Computed values

Formula	Space group	Case	Method	Remark	Result
nickel monosilicide (NiSi)	Pnma, no. 62	isolated 1.79 nm thick (100) slab, 28 atomic planes, Si termination top and bottom, bulk-truncated d12(Si–Ni) = 0.87 Å, 300 K, I ∥ [001]	DFT-r2SCAN	not checked against measurements	ballistic electrical conductance per unit transverse length 9.97 G₀/nm; specific ballistic conductance Gb/A 0.431 ×10¹⁵ S/m²; area-normalized ballistic conductance relative to bulk 0.859; (σ/τ)/(σ/τ)_bulk at equal constant τ 0.412
the gas-phase reaction Zn(tfac)2 → Zn(tfac) + tfac	-	tfac: trifluoroacetylacetonato	a collision-limit estimate on ωB97M-V//PBE0-D3(BJ)	not checked against measurements	upper bound on log10(k∞/s⁻¹) at 200 °C -25.6; upper bound on log10(k∞/s⁻¹) at 300 °C -17.4; upper bound on log10(k∞/s⁻¹) at 400 °C -11.6
SiMe3Cl adsorbed on bare monoclinic HfO2(-111)	-	coverage 0.76 per nm², reacted: split into SiC3H9 (on O) and Cl (on Hf), 1 Si-Cl bond opened	r2SCAN+rVV10	not checked against measurements; other products may be lower	adsorption energy of the reacted state relative to the gas-phase molecule (negative if exothermic) -2.52 eV
Al1 Au1 La1	Pnma, no. 62	r2SCAN-relaxed structure, b < c < a	LAK + Boltzmann transport with a constant mean free path	the same calculation in r2SCAN missed its lab check	295 K ordinary Hall coeff. (low field, B along a, − for electrons, + for holes) 1.34 ×10⁻¹⁰ m³/C; weak-field ordinary Hall coefficient at 295 K with the magnetic field along the b axis -0.978 ×10⁻¹⁰ m³/C; RH (ordinary, B → 0, B ∥ c, T = 295 K, negative if electron-like) 2.90 ×10⁻¹⁰ m³/C; direction-averaged initial slope dρ_H/dB of the ordinary Hall resistivity at 295 K (negative if electron-like) 1.09 ×10⁻¹⁰ m³/C
Pd2 Si1 Y1	Pnma, no. 62	structure relaxed with r2SCAN, axes chosen so that a > b > c	r2SCAN + spin-orbit coupling	-	G/A (ballistic) across (111) 0.236 ×10¹⁵ S/m²
Sc-doped zinc-blende AlN (66.7% of cations replaced)	-	stress-free, Sc32Al16N48 SQS supercell, one configuration	r2SCAN+rVV10	not checked against measurements	energy relative to the rock salt phase 339.6 meV per formula unit
ruthenium aluminide (RuAl)	Pm-3m, no. 221	Li solute, element-rich limits at μi = μi(pure element) or where a vacancy formation energy reaches zero, other compounds neglected	DFT-r2SCAN	this method missed its lab check; this route is in doubt	equilibrium Ea for Ru-vacancy-assisted diffusion from the ground-state site, Ru-rich 3.78 eV; activation energy for Al-vacancy-mediated diffusion at equilibrium under Ru-rich conditions, referenced to the most stable site 6.01 eV; activation energy for Ru-vacancy-mediated diffusion at equilibrium under Al-rich conditions, referenced to the most stable site 2.36 eV; equilibrium Ea for Al-vacancy-assisted diffusion from the ground-state site, Al-rich 10.28 eV
V_O near the Al2O3/Al0.25Ga0.75N(0001) interface	-	1.1 Å from interface 1 into the amorphous Al2O3 layer, Ga-polar Al0.25Ga0.75N(0001) in contact with a-Al2O3, site with 2 Al, 1 Ga nearest neighbours	HISS	one site in one model; shallow levels aren't counted; a lower structure may be missing	stable defect charge at EF − EV = 0, with EV that of Al0.25Ga0.75N 2 e; charge state with the lowest formation energy for EF at the CBM of Al0.25Ga0.75N 0.00 e
gas-phase dissociative ionization e⁻ + SiMe2(NH2)2 → SiMe2(NH2)⁺ + NH2 + 2 e⁻	-	-	B2GP-PLYP-D3(BJ)//ωB97X-D3(BJ)	not checked against measurements	0 K thermochemical limit for the reaction 10.26 eV
(CH3)2NNH2 adsorbed on Ru(0001) precovered with 1.3 dmbd per nm²	-	1.59 nm² cell, dmbd: 2,3-dimethylbutadiene	RPBE//rev-vdW-DF2	the same calculation in rev-vdW-DF2 missed its lab check on clean surfaces	adsorption energy (negative values indicate binding) -0.13 eV
amorphous InGaZnO4	-	O atom (of a hydroxyl; neighbours In at 2.12 Å (which has 6 O), In at 2.13 Å (6 O); H at 0.963 Å; 0.96 Å from the defect) at interstitial H (charge +1; as a hydroxyl; nearest metals In at 2.6 Å, In at 2.7 Å, Ga at 3.0 Å, Ga at 3.0 Å and Zn at 3.4 Å)	DFT-r2SCAN	such values missed their lab check; a learned potential made the glass; the sign means little, as η is near 1	oxygen-17 quadrupolar coupling C_Q -7.48 MHz; asymmetry parameter of the nuclear quadrupole interaction 0.87
amorphous phase of In-Ga-Zn-O with 2:1:2 cation stoichiometry	-	Ga atom (bonded to 5 O; 3.86 Å from the defect) at an O vacancy holding one H (charge +1; as H on metal; the missing O was bonded to 2 In and 2 Zn; nearest metals Zn at 1.8 Å, Zn at 1.9 Å, In at 2.2 Å, In at 2.6 Å and Ga at 3.4 Å)	DFT-r2SCAN	not checked against measurements; a learned potential made the glass; without the cell's charged background, about 0.2 eV higher per unit of positive charge; with the core hole its sign may differ	initial-state contribution to the Ga 1s binding energy shift from the average over Ga atoms in the defect-free film 0.05 eV; initial-state chemical shift of the Ga 1s XPS binding energy from the same atom's defect-free value 0.07 eV